First-principles data

Q: What does rev-vdW-DF2//r2SCAN+rVV10 give for dicobalt hexacarbonyl tert-butylacetylene adsorbed on fluorinated α-Al2O3(0001), with 15.3 bridging F per nm² (adsorbed without dissociation, 0.73/nm²) (remark: not checked against measurements)?
A: The E$_{slab}$+ads − E$_{slab}$ − E$_{ads}$,free is -0.59 eV.

Q: What does rev-vdW-DF2//r2SCAN+rVV10 give for N2O adsorbed on Si(111), with one H on each top Si atom (coverage 0.87 per nm², intact) (remark: not checked against measurements; at best metastable, as a reacted form is lower in r2SCAN+rVV10)?
A: The E$_{slab}$+ads − E$_{slab}$ − E$_{ads}$,free is -0.13 eV.

Q: What does RPA+rSE@PBEsol//r2SCAN+rVV10 give for MeNH2 adsorbed on bare anatase TiO2(101) (adsorbed without dissociation, 0.86/nm²) (remark: this method missed its lab check)?
A: The E$_{slab}$+ads − E$_{slab}$ − E$_{ads}$,free is -1.59 eV.

Q: What does CCSD(T)-corrected RPA+rSE//r2SCAN+rVV10 give for NH3 adsorbed on α-cristobalite SiO2(101) with 4.9 F per nm² (coverage 0.61 per nm², intact) (remark: not checked against measurements)?
A: The E$_{slab}$+ads − E$_{slab}$ − E$_{ads}$,free is -0.28 eV.